Computed values

Formula, Space group, Functional, Formation energy from the elements [eV/atom]
BaSrMgB2S6, Cm, r2SCAN, -1.46